Simulation summary

Formula; Symmetry; Method; Remark; Net moment [μB/atom]
NaCu3O2; Ibam; PBE; -; 0.00
Ag2EuSiSe4; I222; r²SCAN+rVV10; the magnetic order is undecided; 0.00
WOCl3; P-1; r²SCAN+rVV10; -; 0.00
LaOI; P4/nmm; rev-vdW-DF2; -; 0.00
CsAuHg; P213; r2SCAN; -; 0.00
NbMoF6; P4/mmm; r²SCAN+U; -; 0.12
Cs2AgPtCl5; P4/mmm; r2SCAN; -; 0.00
MgZr4Nb5; P4/mmm; r2SCAN; -; 0.00
Gd2Rh6B; P4/mmm; r2SCAN; -; 1.56
Fe3O2F4; Amm2; r²SCAN+U; -; 0.11
Pb2As2O7; C2; r2SCAN; -; 0.00
ZrSiBr; P4/nmm; optB86b-vdW; -; 0.00
In2Ga3P3S3; Pmm2; r2SCAN; -; 0.00
layered LiVO2; R-3m; r2SCAN; -; 0.00
MnHfTaO6; P42nm; PBE; -; 0.00
Ca2SbAs; P212121; r2SCAN; -; 0.00